First-principles data

r²SCAN predicts that a Si dangling bond (backed by two C and one N) with added SH near the interface of nitrided SiO2 on 4H-SiC(11-20) (depth 0.7 Å in 4H-SiC, interface 1) (remark: one site in one model; the site was built around H, so may be tight; a lower structure may be missing; its depth differs with its charge; not checked against measurements) has an E_bind (>0 = bound) relative to free SH•, charge 0 before and after of 3.39 eV, a binding energy (positive if bound) relative to a free SH radical (Fermi level at the VBM of 4H-SiC) of 2.48 eV, a binding energy (positive if bound) relative to a free SH radical (Fermi level at mid-gap of 4H-SiC) of 3.39 eV and a binding energy (positive if bound) relative to a free SH radical (Fermi level at the CBM of 4H-SiC) of 3.15 eV. HISS gives a Si dangling bond (backed by two Si and one Ge, a model of the Pb1 centre) with added SH near the interface of SiO2 on Si0.75Ge0.25(001) strained to the silicon lattice (at a depth of 1.0 Å in the Si0.75Ge0.25 from interface 1) (remark: one site in one model; the site was built around H, so may be tight; a lower structure may be missing; the passivant also bonds to other atoms; its depth differs with its charge; not checked against measurements) an E_bind (>0 = bound) relative to free SH•, charge 0 before and after of 2.27 eV, a SH removal energy to a free SH radical with EF at the Si0.75Ge0.25 valence-band maximum of 2.27 eV, a ΔEb (positive if bound) vs. free •SH, EF = (E_VBM + E_CBM)/2 of Si0.75Ge0.25 of 2.27 eV and a binding energy of SH (positive for bound) referenced to the free SH radical, EF at the conduction-band minimum of Si0.75Ge0.25 of 2.20 eV. r²SCAN gives a Si dangling bond (backed by two Si and one O) with added SH near the interface of HfSiO4 on Si(001) (0.6 Å into the Si from interface 2, the lower (001) face of Si against HfSiO4) (remark: one site in one model; the site was built around H, so may be tight; a lower structure may be missing; not checked against measurements) an E_bind (>0 = bound) relative to free SH•, charge 0 before and after of 2.77 eV, an Eb(SH) relative to the isolated SH radical, Eb > 0 if bound, EF = EV of Si of 2.68 eV, a binding energy of SH relative to the free radical (positive = bound), Fermi energy at the Si gap centre of 2.77 eV and a ΔEb (positive if bound) vs. free •SH, EF = Ec of Si of 2.77 eV.